- a-In–Ga–Zn–O with cation ratio In:Ga:Zn = 2:1:2, 28 In atoms, undefected host, quenched structure no. 5: r2SCAN meta-GGA (remark: not checked against measurements; a learned potential made the glass) SD over atoms of the In 1s chemical shift (initial state) 0.32 eV, lowest In 1s binding energy relative to the mean over In atoms (initial state) -0.65 eV, maximum initial-state In 1s binding-energy shift relative to the mean over these atoms 0.59 eV
- reaction Si2H6* → SiH3SiH2* + H* on Si-terminated C54-TiSi2(111) precovered with 3.9 (Cp) per nm², supercell area of 1.82 nm²: RPBE//rev-vdW-DF2 (remark: the layer has a lower arrangement that the search missed; the saddle has no imaginary mode on a rigid slab; getting through the layer probably has a higher barrier) apparent activation energy relative to the gas-phase reactant 1.58 eV
- reaction Co(Me-amd)2(g) + 2 SiH4(g) → CoSi2(s) + C2H4(g) + C2H2(g) + 4 HCN(g) + 8 H2(g), Me-amd: N,N'-dimethylacetamidinate: RPBE//rev-vdW-DF2 (remark: this method missed its lab check, putting depositions too far uphill) electronic energy of reaction 6.26 eV, Gibbs free energy of reaction at 200 °C and 1 bar partial pressure of each gas -2.05 eV, Gibbs free energy of reaction at 300 °C and 1 bar partial pressure of each gas -3.48 eV, Gibbs free energy of reaction at 400 °C and 1 bar partial pressure of each gas -4.93 eV
- rutile SnO2, Os replacing Sn, total spin moment of 3 μB in the +1 charge state and 2 μB in the 0 charge state: HISS ΔQ (+1/0) 1.46 amu^½ Å, peak atomic displacement for the +1/0 charge-state pair 0.07 angstrom
- gaseous BF2Cl, name: chlorodifluoroborane: binary-encounter-Bethe (BEB) theory on Hartree-Fock orbitals with an ωB97M-V threshold (remark: this method missed its lab check) maximum total ionisation cross section by electron impact 5.94 Å²
- the reaction Al(CH3)3* → Al(CH3)2* + CH3* on Al/Rh-terminated RhAl(110) precovered with 15.8 Rh per nm², 1.01 nm² cell: rev-vdW-DF2 (remark: this method missed its lab check on clean surfaces' barriers; a bond is so stretched that an adsorbate may be little more than its pieces; an adsorbed state may be short-lived; it may split as it lands; only an estimate, as no saddle converged; further bonds break past the saddle) activation energy from the adsorbed reactant 0.10 eV
- amorphous In-Ga-Zn oxide (In:Ga:Zn = 1:3:6), Ga atom (neighbours O at 1.82, 1.83, 1.85 and 1.87 Å; nearest metal Zn at 3.05 Å), defect-free, quenched sample 6: r2SCAN meta-GGA (remark: not checked against measurements; a learned potential made the glass) Ga 1s XPS binding energy shift (initial-state approximation) referenced to the mean of all Ga sites in the defect-free film -0.30 eV
- Ga3AlP4 [P-43m], Ru in an interstitial position, ordered alloy: r2SCAN with HSE06 band edges (remark: a lower state may be missing) zero-phonon transition energy for electron capture by the q = +1 defect 1.24 eV, reorganisation energy λ for electron capture by a centre of charge +1 0.18 eV, mean phonon energy ħω for electron capture at q = +1 31 meV, lower bound to the Huang-Rhys S factor for electron capture at a centre in charge state +1 5.8, configuration-coordinate crossing-point barrier for electron capture by the +1 charge state 1.53 eV, luminescence band width at 300 K for capture of an electron by the defect with charge +1 0.24 eV
- AlO* → Al* + O* on RuAl(110) (Al/Ru termination): RPBE//rev-vdW-DF2 (remark: this method puts whole depositions too far uphill) ΔE of reaction with adsorbates at infinite separation -0.06 eV
- a-In–Ga–Zn–O with cation ratio In:Ga:Zn = 1:2:1, Ga atom (bonded to 4 O at 1.82 to 1.85 Å), undefected host, quenched structure no. 7: r2SCAN with semicore states (remark: such values missed their lab check; a learned potential made the glass) ⁷¹Ga NMR quadrupolar coupling parameter C_Q -12.3 MHz
- beryllium- and hafnium-codoped wurtzite GaN, with 16.7% and 16.7% of cation sites occupied, respectively, stress-free, Ga32Be8Hf8N48 SQS supercell, one configuration: r2SCAN+rVV10 effective coordination number of gallium 4.0, mean bond length at Ga sites 1.948 angstrom, effective coordination number of beryllium 3.8, mean bond length at Be sites 1.814 angstrom, effective coordination number of hafnium 4.0, mean bond length at Hf sites 2.043 angstrom
- protonolysis channel of the gas-phase TaI5 + HN(CH3)2 reaction leading to Ta(N(CH3)2)I4 + HI: ωB97X-D3(BJ) molar reaction entropy Δ_rS at T = 298 K and p = 1 bar -6.2 J/(mol K), zero-point vibrational energy contribution to the heat of reaction -14.2 kJ/mol
- hydroxylated (-111) face of monoclinic-phase HfO2 bearing 2.3 terminal and 2.3 bridging OH groups per square nanometer, C atom (in C10H14IrO4; bonded to O and 2 C; one of 4 alike) of the adsorbed product of the step O-H* + Ir(acac)3 → O-Ir(acac)2* + Hacac, coverage = 0.76/nm2: HSE06 ΔSCF on r2SCAN+rVV10 geometries (remark: not checked against measurements; the product may have lower forms; less sure, as electrons probably drifted into a level that the hole pulls down) core-level C 1s binding-energy shift (relative to C bonded to O and 2 C in gaseous Ir(acac)3) 0.18 eV
- 4H-SiC [P63mc], defect pair of P replacing Si and vanadium replacing Si, 4H polytype, charge +1, spin 1/2, on the quasi-cubic site of Si and the quasi-cubic site of Si, about C1 symmetry, nucleus: P with 4 C at 1.78 to 1.82 Å, part of the defect, 3.12 Å from the atom with the most spin: DD-PBE0 on HSE06 geometries (remark: the isotropic part lacks core polarization) A_iso(³¹P) 88.8 MHz, axial hyperfine parameter b of phosphorus-31 (with A∥ = a + 2b) 5.48 MHz
- SiO2(101) (α-cristobalite, single SiOH: 4.9 nm⁻²), C atom (in C8H21N2Sn; bonded to 3 H and N; one of 4 alike) of the adsorbed product of the step O-H* + Sn(tBu)(NMe2)3 → O-Sn(tBu)(NMe2)2* + HNMe2, coverage = 0.61/nm2: HSE06 ΔSCF on r2SCAN+rVV10 geometries (remark: its lab check passed, but had no case like this; the product may have lower forms) C 1s binding energy (referenced to the vacuum level of the adsorbate-free surface, calibrated to one measured line) 291.43 eV
- rock-salt MgO, defect pair of B replacing Mg and Ti replacing Mg, charge +1, spin 1, about C1 symmetry, nucleus: B with 3 O at 1.39 to 1.40 Å and 3 Mg at 2.40 to 2.46 Å, part of the defect, 3.13 Å from the atom with the most spin: HSE06 hybrid DFT (remark: in a test radical the isotropic part was over 25% off the all-electron value) isotropic ¹¹B hyperfine coupling constant 7.35 MHz, b(¹¹B) (A∥ = a + 2b) 0.85 MHz